Computed values

LAK on r²SCAN geometries gives an O atom (bonded to 1 In, 1 Ga and 2 Zn at 1.86 to 2.33 Å) in a-InGaZnO4 at a low density of 5.53 g/cm³ (non-defective cell, melt-quench realization 2) (remark: such values missed their lab check; a learned potential made the glass) a quadrupole coupling C_Q of ¹⁷O of -3.28 MHz.
r2SCAN predicts that an O atom (bonded to 1 In, 1 Ga and 1 Zn; 3.31 Å from the defect) at interstitial H (charge +1; as a hydroxyl; nearest metals Zn at 2.3 Å, In at 2.6 Å, In at 2.8 Å, Ga at 2.8 Å and Zn at 3.3 Å) in amorphous multicomponent oxide with In, Ga and Zn cations in a mole ratio of 1:1:2 (remark: such values missed their lab check; a learned potential made the glass) has a quadrupole coupling C_Q of ¹⁷O of 3.80 MHz and a field-gradient asymmetry η of 0.74.
LAK on r²SCAN geometries predicts that an O atom (bonded to 2 In and 2 Zn; 3.36 Å from the defect) at an O vacancy (charge +2; the missing O was bonded to 1 In and 3 Zn; nearest metals Zn at 1.8 Å, Zn at 2.4 Å, Zn at 2.5 Å, Zn at 2.9 Å and In at 3.2 Å) in amorphous multicomponent oxide with In, Ga and Zn cations in a mole ratio of 5:1:6 (remark: such values missed their lab check; a learned potential made the glass) has a quadrupole coupling C_Q of ¹⁷O of 1.80 MHz.
HSE06 on r²SCAN geometries gives an O atom (bonded to 2 In, 1 Ga and 1 Zn at 1.87 to 2.30 Å) in amorphous multicomponent oxide with In, Ga and Zn cations in a mole ratio of 4:2:3 (non-defective cell, melt-quench realization 6) (remark: such values missed their lab check; a learned potential made the glass) a quadrupole coupling C_Q of ¹⁷O of -2.04 MHz.